Calculated properties

GaNb6Ta (Pm-3) by r²SCAN (remark: metallic, and in good metals electrons carry most of the heat) => bulk over shear modulus 2.51, longitudinal sound speed 5.37 km/s, transverse sound speed 2.74 km/s, mean sound speed 3.07 km/s, Debye temperature 350 K, minimum lattice thermal conductivity 0.89 W/(m K)
CuYPbO3 (Cmcm) by r²SCAN => hole mass (along c) 0.86 m_e, hole mass (along b) 1.7 m_e, hole mass (along a) 2.5 m_e
SrAu5Si2Bi (P4/mmm) by r²SCAN => electrons per atom (filled shells, Bi 6p) 3.3, band centre from the Fermi level (filled shells, Bi 6p) -3.57 eV
Sn3PtRh2La3 (P-62m) by r²SCAN => mean Bader charge (La) 1.42 e, mean Bader charge (Rh) -1.27 e, mean Bader charge (Pt) -1.43 e, mean Bader charge (Sn) -0.10 e